{"compound": "PtNiSi2", "space_group": "Pmn21", "system": "(100) surface, 8.8 Å film", "method": "GGA-PBEsol", "near-Fermi-level density of states (DOS, window half-width ≈ 0.2 eV) [states/eV per atom]": 0.443}
{"compound": "TiCo2Hg", "space_group": "No. 225", "system": "(110) slab, film 4.3 angstroms in thickness", "method": "r²SCAN", "near-Fermi-level density of states (DOS, window half-width ≈ 0.2 eV) [states/eV per atom]": 0.933}